## Rb2TaSbO6 (Fm-3m)
r2SCAN results
net magnetic moment: 0.00 μB/atom

## W2SiS6 (Aem2)
r2SCAN+rVV10 results
net magnetic moment: 0.00 μB/atom

## MgNiO2 (P4/nmm)
r2SCAN+U results
net magnetic moment: 0.00 μB/atom

## forsterite (Mg2SiO4) (Pnma)
r2SCAN+rVV10 results
net magnetic moment: 0.00 μB/atom